Computed values

When a sheet of WMoS3Te (+1.6% biaxial strain in its plane) is calculated with HSE06@PBE, the calculated E<sub>g</sub>^dir is 1.733 eV. We ran r2SCAN on PtAg3Cu4 (space group Pmm2) (+1.5% biaxial strain in the (100) plane, other dimensions held) and found that its N(E) within ~0.2 eV of E<sub>F</sub> is 0.234 states/eV per atom, its strain energy per atom is 5.403 meV/atom and its ⟨σ<sub>∥</sub>⟩ (tension positive) is 4.170 GPa.